When the aqueous cleavage of the Si-N bond of Si(NHSiH3)2(NH2)-NH2 (a cluster model of silicon nitride) by water (3 further explicit waters, in pure water, associative path) is calculated with DLPNO-CCSD(T)/CBS//B3LYP-D4 plus ωB97M-V/SMD solvation (remark: this method missed its lab check; the change with temperature is unreliable; ωB97M-V's Si-N barriers are far below those from measured etch rates), the log10 of the per-bond transition state theory rate in s⁻¹ at 80 °C in pure H2O is -2.1 and the log10 of the per-bond transition state theory rate in s⁻¹ at 160 °C in pure H2O is -0.9.